gaseous Ru(MeCp)(dmpd), name: (2,4-dimethylpentadienyl)(methylcyclopentadienyl)ruthenium; ωB97X-D3(BJ); Hirshfeld charge on the Ru atom 0.34 e; Hirshfeld charge on the methylcyclopentadienyl ligand -0.10 e; Hirshfeld charge on the 2,4-dimethylpentadienyl ligand -0.23 e
gaseous Ru(CO)3⁻, doublet, anion of: tricarbonylruthenium; ωB97X-D3(BJ); Hirshfeld charge on the Ru atom -0.01 e; least positive Hirshfeld charge on one carbonyl ligand -0.35 e; most positive Hirshfeld charge on one carbonyl ligand -0.29 e; Hirshfeld spin population on the Ru atom 0.59; lowest Hirshfeld spin population on one carbonyl ligand 0.09; highest Hirshfeld spin population on one carbonyl ligand 0.16